amorphous SiO2/Si(111) interface by r2SCAN with HSE06 band edges (remark: the glass was annealed by switching bonds; doubtful; this method missed its lab check) → photoemission threshold 3.82 eV